Computed values

Q: What does HSE06 hybrid DFT give for La3Zn2(101) surface (I4/mmm) (film thickness 11.0 Å)?
A: The vacuum work function is 3.07 eV.

Task: estimate the rVV10 result for a 2D form of GeSbTe3 (P21/m) (1-layer-thick film).
Answer: vacuum work function 5.09 eV

Task: estimate the DFT-LDA result for the (110) surface of rock-salt SnAs (Fm-3m) (4.0 Å film) (remark: doubtful).
Answer: vacuum work function 5.02 eV

Task: estimate the r2SCAN meta-GGA result for Ag3La4Pd(110) surface (P4/mmm) (film thickness 5.3 Å).
Answer: vacuum work function 2.69 eV

Task: estimate the HSEsol result for the (001) surface of SrLaAu3 (Cmcm) (6.9 Å film).
Answer: vacuum work function 3.18 eV

Q: What does DFT (PBEsol) give for the (110) surface of Ti2MoAu (Fm-3m) (11.1 Å film)?
A: The vacuum work function is 4.53 eV.

Q: What does MGGAC give for AgBa4Ge(001) surface (C2/c) (film thickness 12.3 Å)?
A: The vacuum work function is 2.28 eV.

Q: What does r2SCAN meta-GGA give for Pd5Pt(11-20) surface (P-6m2) (film thickness 6.8 Å)?
A: The vacuum work function is 4.78 eV.

Q: What does HSE06 hybrid DFT give for the (110) surface of TiNi2Sn (Fm-3m) (4.3 Å film)?
A: The vacuum work function is 4.45 eV.

Q: What does PBEsol+SOC give for a (0001)-oriented slab of Ni3Rh2 (~10 Å thick ({111} of the parent cubic lattice), outermost Ni replaced by Co)?
A: The vacuum work function is 5.03 eV.

Q: What does r2SCAN+rVV10 give for the (100) surface of CoPt2Cu4 (Immm) (6.7 Å film)?
A: The vacuum work function is 4.59 eV.

Q: What does HSE06 hybrid DFT give for tetragonal SiU3(101) surface (film thickness 7.3 Å)?
A: The vacuum work function is 3.37 eV.

Q: What does optB88-vdW give for a (001)-oriented slab of Ge4Ir2Ni (~11 Å thick, indexed on the ordered crystal's axes, outermost Ir replaced by Ru)?
A: The vacuum work function is 4.70 eV.

Task: estimate the HSE06 hybrid DFT result for a (010) film of Pt5Ni (about 12 Å thick, with Pd for the outermost Pt) (remark: doubtful).
Answer: vacuum work function 4.87 eV

Q: What does r2SCAN+rVV10 give for AlPd2Sr2(100) surface (Fdd2) (film thickness 7.7 Å)?
A: The vacuum work function is 3.02 eV.

Q: What does r2SCAN meta-GGA give for Co2GeZn(110) surface (P4/mmm) (film thickness 6.0 Å)?
A: The vacuum work function is 4.78 eV.

Q: What does DFT (PBEsol) give for the (010) surface of ZrAuAl2 (Cmcm) (15.3 Å film)?
A: The vacuum work function is 3.81 eV.

Q: What does DFT-LDA give for hcp Ni(11-20) surface (film thickness 7.3 Å)?
A: The vacuum work function is 4.90 eV.
As measured, Ni (phase not stated) has a work function of 5.15 eV (thermionic).

Q: What does optB86b-vdW give for CoP2W(11-20) surface (P63/mmc) (film thickness 8.2 Å)?
A: The vacuum work function is 5.07 eV.

Q: What does DFT (PBEsol) give for a (001) film of MoNi2 (about 11 Å thick)?
A: The vacuum work function is 4.36 eV.

Q: What does optB88-vdW give for Co5Ti(100) surface (Cmmm) (film thickness 7.0 Å) (remark: doubtful)?
A: The vacuum work function is 4.14 eV.

Task: estimate the HSE06 hybrid DFT result for Ge2O6V(001) surface (C2/c) (film thickness 7.8 Å) (remark: doubtful: the run may have ended in a false, metastable or unconverged electronic or spin state).
Answer: vacuum work function 7.39 eV

Q: What does HSE06 hybrid DFT give for CaFeIrP2(100) surface (I-4m2) (film thickness 5.8 Å) (remark: doubtful: the cells may differ in a second way, such as a distortion that only some of them made, so their differences needn't come from the stated change)?
A: The vacuum work function is 4.13 eV.

Task: estimate the optPBE-vdW result for Ta at the Nb position in a sheet of NbS8Sn3 (1 out of 4).
Answer: vacuum work function 5.83 eV

Q: What does DFT (PBEsol) give for RhZn4Zr5(110) surface (P4/mmm) (film thickness 9.4 Å)?
A: The vacuum work function is 4.14 eV.

Task: estimate the HSE06 hybrid DFT result for Al3CuNi2(110) surface (P4/mmm) (film thickness 6.1 Å).
Answer: vacuum work function 4.76 eV

Q: What does HISS give for Fe2Ge(101) surface (I4/mmm) (film thickness 11.3 Å) (remark: doubtful)?
A: The vacuum work function is 3.63 eV.

Task: estimate the r2SCAN+rVV10 result for Au2BaBiSb(100) surface (P4/nmm) (film thickness 9.9 Å).
Answer: vacuum work function 3.77 eV

Q: What does HISS give for Heusler Pd2SnY(110) surface (film thickness 4.7 Å) (remark: doubtful)?
A: The vacuum work function is 3.25 eV.

Q: What does HISS give for Ge2Si2Ti5W(010) surface (Cmmm) (film thickness 8.7 Å)?
A: The vacuum work function is 3.87 eV.

Task: estimate the DFT (PBEsol) result for BaInO6Te(11-20) surface (P312) (film thickness 5.5 Å).
Answer: vacuum work function 7.10 eV

Task: estimate the DFT (PBEsol) result for Bi at the As position in a sheet of AsNi5Te2 (1 out of 4).
Answer: vacuum work function 4.24 eV